DFT results

At the r²SCAN+rVV10 level, one W atom on free-standing monolayer 1T-HfS2 with one S vacancy in the upper face (remark: not checked against measurements; assumes that the spin changes freely) shows a through-sheet diffusion barrier from the deepest site of 2.36 eV.
According to r²SCAN+rVV10 on r²SCAN geometries, an interstitial W atom in organosilicate glass (SiCOH) with 25% CH2 bridges (EF = Eg/2 above the VBM) (remark: not checked against measurements; the glass is a bond-switching model; no lower charge was tried) has an energetically favoured charge state of 0.00 e.
At the HSE06 on r²SCAN geometries level, an O atom (bonded to 1 In and 2 Ga; 3.77 Å from the defect) at interstitial H (charge +1; as a hydroxyl; nearest metals Ga at 2.4 Å, Ga at 2.5 Å, Ga at 2.9 Å, Ga at 2.9 Å and In at 3.4 Å) in amorphous oxide with a metal composition of In:Ga:Zn = 2:3:1 (remark: such values missed their lab check; a learned potential made the glass) shows a nuclear quadrupole coupling constant C_Q of ¹⁷O of 6.02 MHz.
At the DFT (r2SCAN) level, an excess fluorine atom in a-Ta50Si20N30 (average of cells, highest saddle of the minimax percolating path) (remark: a learned potential made the glass) shows a closest host-atom distance from F of 2.05 angstrom and a number of host atoms coordinating F of 4.3.
At the r²SCAN on HSE06 geometries level, a pair made of a barium substitutional on hafnium and a vacant oxygen site in monoclinic hafnium oxide [P2_1/c] (charge -1, spin 1/2, on the O site with 3 Hf at a mean 2.08 Å, about C1 symmetry, nucleus: Ba with 8 O at 2.38 to 3.37 Å, part of the defect, 3.54 Å from the atom with the most spin) (remark: the isotropic part lacks core polarization) shows an isotropic ¹³⁷Ba hyperfine coupling a of 441 MHz and an anisotropic ¹³⁷Ba hyperfine parameter b (A∥ = a + 2b) of 47.0 MHz.
At the r²SCAN with half a core hole level, an O atom (of a hydroxyl; neighbours In at 2.26 Å (which has 6 O), In at 2.32 Å (5 O), In at 2.41 Å (6 O); H at 0.990 Å; 0.99 Å from the defect) at interstitial H (charge +1; as a hydroxyl; nearest metals In at 2.6 Å, In at 2.7 Å, In at 2.9 Å, In at 3.0 Å and In at 3.2 Å) in amorphous In-Zn-O with In:Zn = 5:1 (remark: such values missed their lab check; a learned potential made the glass) shows an oxygen K-edge absorption threshold shift ΔE relative to the same atom in the absence of the defect of 2.06 eV and an O K-edge absorption centroid shift relative to the same atom without the defect of 1.46 eV.
According to hybrid DFT (HSE06), Cl_i in a-In-Ga-Zn-O (In:Ga:Zn = 3:1:1) (at a site where it relaxes in charge state -1 to a chloride ion with Cl–In bond lengths of 2.52, 2.56 and 2.71 Å, Fermi level at the CBM, relative to ½Cl2) (remark: a learned potential made the glass; not checked against measurements; one site in one model; includes a lasting rearrangement of the glass) has a formation energy in charge state -1 of -0.67 eV.
According to r²SCAN+rVV10, a single Mg adatom on Ag(111) has a minimum adatom–Ag distance at the TS of the lowest-barrier hop of 2.63 angstrom, a height above the topmost atom of the clean surface at the saddle point of the lowest-barrier hop of 2.08 angstrom, an atoms-in-molecules (AIM) charge at the saddle point of the minimum-barrier hop of 0.96 e and a magnitude of the Hirshfeld atomic spin population N↑ − N↓ of the adatom at the easiest hop's saddle point of 0.00 μ_B.
At the DD-RSH-CAM level, a phosphorus substitutional on tellurium in cubic cadmium telluride (remark: a charge may not be stable; this method missed its lab check) shows an upper limit of the stable charge-state range of 1 e.
According to DFT (r2SCAN), interfacial Pd in the Ru(0001)/bcc-Ta(110) coincidence-lattice supercell (A = 0.76 nm² per solute, coincidence lattice of 6:5 surface meshes, azimuthal rotation 19.5°, Ta strained by 0.2% and -1.8%) (remark: not checked against measurements; an idealized interface, with no sites tried inside the Ta; the conductor would break within itself first) has an E_seg^FS, solute from a bulk substitutional site in Ru to the Ru fracture surface (negative = binding) of -0.89 eV.
According to hybrid DFT (HSE06), a pair made of a carbon substitutional on oxygen and a gallium substitutional on zirconium in monoclinic zirconia [P2_1/c] (charge 0, spin 1/2, on the O site with 3 Zr at a mean 2.09 Å, about C1 symmetry, nucleus: O with 4 Zr at 2.13 to 2.36 Å, 2.81 Å from the atom with the most spin) (remark: this charge is never the stable one) has a ¹⁷O HFC principal value Aii (lowest in magnitude) of -6.68 MHz, a ¹⁷O A-tensor eigenvalue of intermediate magnitude of -6.88 MHz, an oxygen-17 hyperfine interaction tensor eigenvalue farthest from zero of -14.5 MHz and an A_iso^core(¹⁷O) of 1.73 MHz.
At the DD-RSH-CAM level, a gold substitutional on carbon in Si2CN4 (silicon carbodiimide nitride) [Aea2] (remark: spin-orbit coupling matters here, and is left out; less sure for a partly filled d or f shell) shows an acceptor ionization energy (0/1-) of 3.21 eV, a (0/1-) defect level below the bottom of the conduction band of 4.25 eV, a (1-/2-) defect level above the top of the valence band of 4.21 eV, a (1-/2-) defect level below the bottom of the conduction band of 3.24 eV, a (2-/3-) defect level above the top of the valence band of 4.64 eV and a (2-/3-) defect level below the bottom of the conduction band of 2.81 eV.
At the r²SCAN on HSE06 geometries level, a pair made of substitutional gold and substitutional bismuth in c-silicon (charge -1, spin 1/2, about C1 symmetry, nucleus: Si with 3 Si at 2.32 to 2.36 Å and 1 Au at 2.38 Å, with the most spin) (remark: the isotropic part lacks core polarization) shows an A_iso(²⁹Si) of -106 MHz and a silicon-29 dipolar hyperfine coupling constant (A∥ − A_iso)/2 of -23.5 MHz.
According to r²SCAN ΔSCF on r²SCAN+rVV10 geometries, a surface O atom (bonded to 2 Ti, and to Ti of the adsorbate; 1.1 Å below the adsorbate-free surface's top heavy atom) beside the adsorbed product of the step O-TiBr3* + H2O → O-TiBr2(OH)* + HBr (earlier: TiBr4 binds at O-H and loses Br as HBr) on hydroxylated anatase TiO2 (001) facet with 4.7 singly coordinated OH groups per nm² (θ = 0.78 nm⁻²) (remark: its lab check passed, but had no case like this; the real surface's full reconstruction is left out; the product may have lower forms) has an O 1s binding energy (referenced to the vacuum level of the adsorbate-free surface, calibrated to one measured line) of 535.82 eV, an O 1s core-level shift with respect to the substrate line of 0.16 eV, an initial-state contribution to the O 1s core-level shift relative to the substrate peak of 0.02 eV and a relaxation contribution to the O 1s chemical shift with respect to the substrate peak of 0.14 eV.
According to HSE06 on r²SCAN geometries, GaP (F-43m) with Be on 6.25% of the Ga sites (1.5×10²¹ cm⁻³) (periodic array of neutral dopants, at the undoped r2SCAN lattice, no spin-orbit coupling) (remark: not checked against measurements) has an undoped-host L-valley offset EL − Ec of 0.238 eV, a change with doping in the height of the L valley above the conduction band edge of -0.001 eV, an energy of the Γ valley above the CBM (undoped) of 0.505 eV and a doping shift ΔEΓ − ΔEc of the CB valley at Γ relative to the band edge of 0.007 eV.
According to DD-PBE0 on r²SCAN+rVV10 geometries, Sr5Ti4O13 in the Ruddlesden-Popper structure with 2 substitutional Ca on the Sr sublattice per 2-formula-unit cell (lowest arrangement found, stress-free, space group Cc) (remark: not checked against measurements) has a theoretical energy band gap of 3.4 eV.